HSE06 on r2SCAN geometries predicts that Si3Ge in the P-4m2 structure with 6.25% substitution of Ge by Sb (7.5×10²⁰ cm⁻³) (ordered alloy supercell, periodic charge-neutral doping, pristine r2SCAN lattice constants, SOC not included) (remark: not checked against measurements) has a doped-to-undoped band velocity ratio at the Fermi surface, corrected for supercell band folding of 1.01, a retained spectral weight (unfolded band, Fermi surface) of 98 %, a relative Sb weight in the band's Fermi-surface states of 4.4 % and a replaced-atom character of the undoped band at the Fermi surface of 1.7 %. HSE06 on r2SCAN geometries predicts that Zr-doped ZnO (P63mc, 2.08% of Zn sites substituted, 8.8×10²⁰ cm⁻³) (periodically repeated neutral dopants, lattice constants fixed at the undoped r2SCAN values, no SOC) (remark: not checked against measurements) has a doped-to-undoped band velocity ratio at the Fermi surface, corrected for supercell band folding of 1.02, a retained spectral weight (unfolded band, Fermi surface) of 97 %, a relative Zr weight in the band's Fermi-surface states of 0.9 % and a replaced-atom character of the undoped band at the Fermi surface of 0.9 %. r2SCAN gives 4H-SiC (P63mc) with Sn on 6.25% of the Si sites (3.0×10²¹ cm⁻³) (periodic array of neutral dopants, site beside 4 C (hexagonal), at the undoped r2SCAN lattice, site symmetry 3m, no spin-orbit coupling) (remark: not checked against measurements; another form is close in energy, and other methods may prefer it) a zone-folding-corrected conduction-band group velocity relative to the undoped band's, at the Fermi level that one electron per dopant would give of 0.96, a spectral weight retained by the unfolded CB at the energy that one electron per dopant would fill it to of 94 %, a Sn character of the conduction band at the Fermi level corresponding to one electron per dopant of 3.4 % and a percentage contribution of the replaced atom to the undoped conduction band, at the level it would fill to if each dopant gave one electron of 4.6 %. TASK on r2SCAN geometries gives the F-43m SiGe host with antimony incorporated at 0.926% of the silicon lattice positions (2.2×10²⁰ cm⁻³) (ordered alloy supercell, periodic charge-neutral doping, pristine r2SCAN lattice constants, SOC not included) (remark: not checked against measurements) a doped-to-undoped band velocity ratio at the Fermi surface, corrected for supercell band folding of 0.97, a retained spectral weight (unfolded band, Fermi surface) of 96 %, a relative Sb weight in the band's Fermi-surface states of 2.6 % and a replaced-atom character of the undoped band at the Fermi surface of 0.4 %.